Cl-exchanged α-quartz SiO2(0001) (9.7 geminal silanols per nm², 9.7 OH→Cl exchanges per nm²), one impact of a neutral 50 eV Ar atom, incident at 90° to the surface plane, undeflected path 1.93 Å from Cl and 0.54 Å from O, respectively 0.7 Å above and 1.4 Å below the highest host atom, depth positive below that atom, target temperature 0 K; r²SCAN molecular dynamics (remark: one trajectory, not a mean); kinetic energy of the impinging particle at a simulation time of 26.5 fs 33.68 eV; kinetic energy of the impinging particle at a simulation time of 30.4 fs 18.63 eV; kinetic energy of the impinging particle at a simulation time of 78.4 fs 2.26 eV; kinetic energy of the impinging particle at a simulation time of 226.3 fs 0.69 eV; kinetic energy of the impinging particle at a simulation time of 423.1 fs 0.54 eV; kinetic energy of the impinging particle at a simulation time of 588.7 fs 0.04 eV
Br-terminated Si(100)-(2×1) (one Br per dimer atom), one impact of a neutral 50 eV Ar atom, at 55° polar incidence onto a 0 K slab, trajectory passing 1.80 Å from Br 2.1 Å over the top and 1.84 Å from Br 2.1 Å over the top, depths measured from the host's highest atom, positive downward, negative above; r²SCAN molecular dynamics (remark: one trajectory, not a mean); kinetic energy of the impinging particle at a simulation time of 0.8 fs 50.02 eV; kinetic energy of the impinging particle at a simulation time of 5 fs 50.03 eV; kinetic energy of the impinging particle at a simulation time of 9.2 fs 50.04 eV; kinetic energy of the impinging particle at a simulation time of 13.4 fs 50.05 eV; kinetic energy of the impinging particle at a simulation time of 17.6 fs 49.93 eV; kinetic energy of the impinging particle at a simulation time of 21.8 fs 49.21 eV